Calculated properties

| formula | space group | theory | electronic DOS in a window of about ±0.2 eV centered on the Fermi energy [states/eV per atom] |
|---|---|---|---|
| Sn2Ag3Ni3 | P-4m2, no. 115 | DFT-PBEsol | 0.573 |